Simulation summary

| crystal | space group | system | method | work function [eV] |
|---|---|---|---|---|
| PdTeSe | P21/m | (010) surface, 5.9 Å film | HSE06 | 5.3 |